[r2SCAN meta-GGA] C_O + H near the interface of amorphous HfO2 on amorphous InGaZnO4, at a depth of 0.9 Å in amorphous InGaZnO4 from interface 1 (remark: one site in one model; includes a wider rearrangement of the stack; its depth differs with its charge; the passivant doesn't stay bonded at the defect; not checked against measurements): binding energy (positive if bound) relative to interstitial H 5.8 Å into the amorphous InGaZnO4 (Fermi level at the VBM of amorphous InGaZnO4) = -0.59 eV